DFT results

formula & symmetry & functional & remark & bulk elastic modulus [GPa] \\
\hline
CaPb2SnTe4 & P2/m & PET-OMat-S (machine-learned potential) & - & 40 \\
AgAlSiSe4 & I-4 & PET-OMAD-S (machine-learned potential) & - & 37 \\
MgScCu & I4mm & PBEsol & - & 63 \\
Ag2Zr2Zn & I4/mmm & PBEsol & - & 113 \\
ordered V2Si0.25Ge0.75 & P422, #89 & PBEsol & - & 188 \\
Al2NP & P-4m2 & PBEsol & - & 124 \\
In2AgSn2 & P3m1, #156 & PET-OMat-S (machine-learned potential) & doubtful: it relaxed to a cell whose proportions differ from the given one's by over 8% & 37 \\
Zn2Ge2P2SbAs & P1 & CAM-B3LYP & - & 73 \\
TaW3Nb2 & Cmm2, #35 & PBEsol & - & 247 \\
TiAgAl2 & P4/mmm, #123 & PET-OMAD-S (machine-learned potential) & - & 106 \\
Ag3AlGa2O6 & C2/m, #12 & PBEsol & - & 161 \\
FeCo4Ni & P3m1 & PBEsol & - & 217 \\
ordered In1.5Ga0.5Te5 & Cm, #8 & rVV10 & - & 21 \\
Cu2AuAg6Sn3 & C2/m, #12 & PET-OMAD-S (machine-learned potential) & - & 96 \\
SnPb3Te4 & Pm-3m, #221 & optB88-vdW & - & 37 \\
Ca3GeS4 & Pmm2, #25 & PET-OMat-S (machine-learned potential) & - & 53 \\
Ta2Nb3VN6 & P-6m2, #187 & PET-OMat-S (machine-learned potential) & - & 326 \\
CaAg2In & P4/mmm, #123 & vdW-DF-cx & - & 59 \\
Ra3Sr3Se2O4 & P-1, #2 & PBEsol & - & 30 \\
ZnSiPSb & Cc, #9 & PBEsol & - & 72 \\
ordered NbOI1.5Br0.5 & P1, #1 & HSE06+D3(BJ) & - & 36 \\
Cs2AuH5 & I4mm, #107 & PBEsol+D3 & - & 14 \\
CaInF6 & Fm-3m, #225 & PBEsol & - & 52 \\
ordered CaIn2Si1.5Ge0.5 & Cm, #8 & PBEsol & - & 52 \\
Rh3NiGa2 & P-3m1, #164 & PBEsol & - & 222 \\
CsBaP & P4/nmm & PET-OMat-S+D3(BJ) (machine-learned potential) & - & 16 \\
CdSnPSb & I212121, #24 & r²SCAN & - & 51 \\
ZrAgGa & I4mm, #107 & MACE-MPA-0 (machine-learned potential) & - & 101 \\
trimanganese silicide & Pm-3n, #223 & PET-OMat-S (machine-learned potential) & - & 199 \\
LuIn2GaO6 & P-6m2, #187 & PET-OMat-S (machine-learned potential) & - & 151 \\
K2PbSnSb2 & P3m1, #156 & LDA & - & 25 \\
Lu2ZrO5 & C2/c, #15 & PBEsol & - & 163 \\